N dangling bond with three Ga back bonds close to the interface of Al₂SiO₅ on (0001) GaN, 1.0 Å into the GaN from interface 2, the N face, (000-1), of GaN against Al2SiO5, total charge 0, reaction: N-H → bare N + H on a nearby anion by HSE06 (remark: one path at one site in one model; the products have a lower arrangement; not checked against measurements) -> reverse barrier 0.11 eV, reaction energy (final less initial state) 1.74 eV
Si₀.₅Ge₀.₅(100)(2×1) with two Cl per dimer (one on each atom), etch step (*Si)SiCl3 + HCl(g) → *SiH + SiCl4(g) (HCl breaking the last Si-Si back bond; once the site has reacted with 2 HCl), at the Si that starts bonded to Cl at 2.04, Cl at 2.04, Cl at 2.04 and Si at 2.38 Å, whose 2.38 Å bond breaks, 1.22 nm² cell by HSE06-D3(BJ)//r2SCAN+rVV10 with a ωB97M-V cluster correction (remark: r2SCAN+rVV10 missed its lab check on barriers; a higher saddle may lie on the way; a lower path may exist; includes the strain of a crowded layer; may include the relief of strain in an etched pit; one random arrangement of the alloy) -> reverse barrier (from the adsorbed products) 3.74 eV
bare (110)-oriented GaP substrate, etch step *GaCl2 + Cl2(g) → *GaCl2-Cl + Cl (on 1 P), where Cl is shared with Ga (Cl2 splitting its Cl-Cl bond; once the site has reacted with 2 Cl2), 1.25 nm² cell by RPBE//r2SCAN+rVV10 (remark: not checked against measurements; a barrierless path may exist; a higher saddle may lie on the way; a lower path may exist; the molecule first splits at other atoms; the saddle covers only a later part of the step; the saddle covers only part of the step) -> reverse barrier 0.08 eV
near-interface Ge dangling bond backed by three Ge, Al₂O₃ on Ge(001), 0.7 Å into the Ge from interface 1, the upper (001) face of Ge against Al2O3, total charge 0, reaction: Ge-H + H2O → Ge-OH + H2 by RPBE (remark: one path at one site in one model; an end point may not be fully relaxed; the climb out of an intermediate well exceeds this barrier; more than one step, with one saddle converged; not checked against measurements) -> reverse barrier 0.94 eV